Calculated properties

crystal  case  functional  remark  net potential-energy increase ΔEp after 24.9 fs [eV]  net potential-energy increase ΔEp after 30.9 fs [eV]  net potential-energy increase ΔEp after 85 fs [eV]  net potential-energy increase ΔEp after 160 fs [eV]  net potential-energy increase ΔEp after 329.3 fs [eV]  net potential-energy increase ΔEp after 445.1 fs [eV]
(100)-oriented Si slab with a 2×1 reconstruction and every dimer atom singly terminated by F  one impact of a neutral 25 eV F atom, incident along the surface normal, aim point 0.1 Å from the topmost Si, trajectory 0.59 Å from F (1.5 Å above the top) and 0.10 Å from a top Si, T = 0 K, depth measured down from the topmost host atom (negative above)  r2SCAN molecular dynamics  one trajectory, not a mean  -1.39  1.79  10.91  16.13  6.57  6.17